{"compound": "U2Pt2Sn", "space_group": "P4/mbm", "method": "DFT (PBEsol)", "electronic DOS in a window of about ±0.2 eV centered on the Fermi energy [states/eV per atom]": 2.704, "spin polarisation in the vicinity of the Fermi level [%]": 74.90, "largest local magnetic moment (spin contribution) [μB]": 1.625}
{"compound": "HfNbO4", "space_group": "Pc", "method": "SevenNet-0 (machine-learned potential)", "remark": "without LO-TO splitting", "top zone-centre optical mode [cm^-1]": 579}